Calculated properties

HfO4Zr (space group Pc), complex of a substitutional Mg impurity at the Hf site and a substitutional Sr impurity at the Hf site, polar orthorhombic phase, Hf and Zr in alternate (001) planes, charge -1, spin 1/2, about C1 symmetry, nucleus: O with 2 Zr at 2.11 to 2.22 Å, 1 Hf at 2.18 Å, 1 Mg at 2.24 Å and 1 O at 2.40 Å, 3.14 Å from the atom with the most spin by r2SCAN on HSE06 geometries (remark: this charge is never the stable one) -> Voronoi spin population of the atom 0.093 electrons
α-quartz SiO2 (space group P3221), P on Si's site next to a vacancy of Si, net spin 1 μB at charge 0 and 0 μB at charge -1, in a metastable form at charge 0 by HISS (remark: the carrier changes its orbital on the way; such barriers missed their lab check, and real ones can be far lower) -> ΔEb for electron capture, q = 0 (classical, from potential energy curves along the configuration coordinate) 2.32 eV, nonradiative hole capture barrier in the Marcus approximation, charge state -1 before capture 0.11 eV
O-vacancy defect near the interface between HfO2 and GaN(0001), 4.8 Å into the amorphous HfO2 from interface 1, the Ga face, (0001), of GaN against HfO2, total charge +1, reaction: H in the O vacancy → the vacancy + H on a nearby anion by r²SCAN (remark: one path at one site in one model; a higher saddle may be missing; only H's modes are counted; not checked against measurements) -> ZPE correction to Ea,fwd with ordinary hydrogen (protium) 0.025 eV, ZPE correction to the forward barrier (D) 0.018 eV, ZPE correction to the reverse activation energy (H) -0.062 eV, zero-point energy correction to the reverse barrier for deuterium -0.044 eV, zero-point energy of the products minus that of the reactants, with hydrogen 0.087 eV, ΔZPE of reaction for D 0.062 eV
amorphous mixed oxide of indium, gallium and zinc in the atomic proportions 2:1:3, O atom (neighbours Ga at 1.93 Å (which has 4 O), Zn at 1.95 Å (4 O), Zn at 2.07 Å (4 O), In at 2.38 Å (6 O)), defect-free quenched model 6 in its rearranged, lower-energy state, convolved with a 1 eV broadening function, energy axis calibrated on the observed ZnO peak by LAK with a full core hole on r2SCAN geometries (remark: not checked against measurements; a learned potential made the glass) -> O K-edge σ_abs at peak 1 of 4 1.43 Mb, cross section at the 2nd of 4 maxima in the O K-edge NEXAFS 0.77 Mb, maximum cross-section of the 3rd of 4 peaks in the O K-edge absorption spectrum 0.35 Mb, O K-edge NEXAFS peak height (absolute cross section, 4th of 4 peaks) 0.36 Mb
Ga2O3 in the amorphous state, Ga atom (bonded to 4 O; 3.00 Å from the defect) at interstitial H (charge +1; as a hydroxyl; nearest metals Ga at 2.3 Å, Ga at 2.4 Å, Ga at 2.7 Å, Ga at 2.7 Å and Ga at 3.0 Å) by r²SCAN (remark: such values missed their lab check; a learned potential made the glass) -> C_Q(⁷¹Ga) 14.5 MHz, ηQ 0.21
Cl diffusion along the coherent interface of Rh(111) with Ru(0001), matched at 1:1 surface cells, rotated by 0°, Ru strained by -0.6% and -0.6% by r²SCAN (remark: this method missed its lab check; an idealized interface) -> Arrhenius activation energy for diffusion along [-101], including any point-defect formation term 2.65 eV, Arrhenius activation energy for diffusion along [1-21], including any point-defect formation term 2.65 eV, activation energy difference relative to bulk diffusion, along the easiest direction -0.08 eV, activation energy in the easiest direction minus the bulk value, plus the segregation energy -0.20 eV
the reaction H2* → 2 H* on Si-terminated PtSi(011) (axes b < a < c) precovered with 5.1 CH3 per nm², 1.58 nm² cell by RPBE//rev-vdW-DF2 -> activation energy (Ea) relative to the adsorbed reactant state 1.04 eV, transition-state energy relative to the separately adsorbed products 0.59 eV, Ea,app (from the gas-phase reactant) 1.06 eV, difference in gas-referenced transition-state energy between the covered and clean surfaces (covered − clean) 0.55 eV
reaction Rh(acac)(cod)* + O* → Rh(cyclo[CH2CH2CHCHCH2CHCHCH])(acac)* + OH* on Rh(211) precovered with 7.9 O per nm², 1.78 nm² cell, acac: acetylacetonate, cod: 1,5-cyclooctadiene by RPBE//rev-vdW-DF2 (remark: the surface itself rearranges; the layer rearranges into a higher form than its reference, and a lower one may exist) -> E_act vs. separately adsorbed reactants 1.88 eV
Cl-dosed clean Cu(111), 9.1 Cl atoms/nm², one impact of a neutral 25 eV Ar atom, normally incident, aim offset 0.1 Å from the highest Cu atom, line passing Cl (1.6 Å above the top) at 1.83 Å and Cl (1.6 Å above the top) at 1.97 Å, slab 0 K, depth origin at the host's highest atom, increasing downward, negative above by r2SCAN molecular dynamics (remark: one trajectory, not a mean) -> increase in potential energy at t = 529.1 fs 4.13 eV
the gas-phase abstraction AlH(CH3)2 + Br → Al(CH3)2 + HBr by collision-limit rate theory on r2SCAN-D4//ωB97X-D3(BJ) (remark: no saddle was found, and the real rate may be far lower; the pair may be trapped as a complex) -> upper bound on log10(k∞/cm³ molecule⁻¹ s⁻¹) at 100 °C -9.4, upper bound on log10(k∞/cm³ molecule⁻¹ s⁻¹) at 200 °C -9.4, upper bound on log10(k∞/cm³ molecule⁻¹ s⁻¹) at 300 °C -9.3, upper bound on log10(k∞/cm³ molecule⁻¹ s⁻¹) at 400 °C -9.3
diamond-cubic Ge (space group Fd-3m), N on Ge's site next to a vacancy of Ge, at the measured lattice, charge 0, spin 1/2, about Cs symmetry, nucleus: Ge with 3 Ge at 2.47 to 2.55 Å, 3.53 Å from the atom with the most spin, mean of 2 alike by r2SCAN on HSE06 geometries (remark: probably depends on the cell's size; sensitive to the k-mesh) -> Voronoi spin population of the atom 0.039 electrons
Sb at an Cu site in a-Cu50Zr50, mean value over the sites sampled by RPBE on r2SCAN geometries (remark: the same calculation in r2SCAN missed its lab check; a learned potential made the glass; only 1 site gave a value; sites were chosen for an easy hop of the host's atom) -> ΔEa vs Cu self-diffusion, vacancy hop (barrier difference − binding) 0.00 eV
cleavage of the N,N'-dimethylacetamidinate ligand from CoO(Me-amd) adsorbed on Co(0001) (both fragments remaining adsorbed), Me-amd: N,N'-dimethylacetamidinate by r2SCAN+rVV10//rev-vdW-DF2 (remark: this method puts whole depositions too far uphill) -> reaction energy relative to isolated adsorbed species, without coadsorbate interactions 0.31 eV
BN (space group F-43m), complex of a substitutional C impurity at the B site and H in an interstitial position, charge +1, spin 1/2, about C3v symmetry, nucleus: B with 4 N at 1.54 to 1.62 Å, 2.58 Å from the atom with the most spin, mean of 6 alike by DD-PBE0 on HSE06 geometries -> isotropic component of the boron-11 hyperfine interaction 3.51 MHz, b(¹¹B) (A∥ = a + 2b) 1.16 MHz, ¹¹B quadrupolar coupling constant CQ 0.79 MHz, Voronoi spin population of the atom 0.006 electrons
baddeleyite-type HfO2, substitutional Be impurity at the Hf site, charge 0, atom: Hf with 7 O at 2.03 to 2.27 Å and 1 Be at 2.78 Å, 2.8 Å from the defect by PBEsol ΔSCF on r2SCAN geometries (remark: such values missed their lab check, which had only other elements; metastable, as the same atoms form a lower defect; the frozen core may make Hf's shifts 10 to 20% too large) -> Hf 4f core-level binding energy shift from the defect-free crystal -0.04 eV
Si3H8* → SiH3SiHSiH3* + H* on the Si-terminated TaSi2(10-12) surface with 3.9 N(CH3)2/nm² preadsorbed, A = 1.53 nm² by harmonic transition-state theory on r2SCAN+rVV10//rev-vdW-DF2 (remark: the same calculation in rev-vdW-DF2 missed its lab check on clean surfaces' barriers; an adsorbed state may be short-lived; it may split as it lands; the saddle has no imaginary mode on a rigid slab; the layer rearranges into a higher form than its reference, and a lower one may exist; the saddle is mainly another motion than the bond's breaking) -> decadic logarithm of the forward rate coefficient in s⁻¹ at 200 °C 2.4, decadic logarithm of the forward rate coefficient in s⁻¹ at 300 °C 3.6, decadic logarithm of the forward rate coefficient in s⁻¹ at 400 °C 4.5